Calculated properties

[r2SCAN meta-GGA] BiPt2Sc5 (space group Cmcm): V/N = 21.2 Å^3/atom
[r2SCAN+U+rVV10] MnFeO3H (space group P-1): crystallographic density Dx = 4.65 g/cc, signed distance to the hull of all other phases (positive above) = 95 meV per atom